1. M-YTaO4 (space group C2/c), Mg substituting for Y, 1 in 4: DFT-PBEsol net spin moment of the cell 0.925 μB, largest spin moment on one atom 0.112 μB
2. trigonal W₄Se₅Te₃ (space group P3m1), P_Se (site 2 of 5), 20% P-doped: DFT (LDA) (remark: doubtful) net spin moment of the cell 0.000 μB, largest spin moment on one atom 0.000 μB